Computed values

In₂MgTe₂Se₂ (space group No. 5); HSE06 + spin-orbit coupling; undoped electrical conductivity over relaxation time at 900 K: 7e-05 ×10¹⁸ per Ω m s
Sr2VN3 (space group Cmce); r2SCAN + spin-orbit coupling; undoped electrical conductivity over relaxation time at 900 K: 0.00012 ×10¹⁸ per Ω m s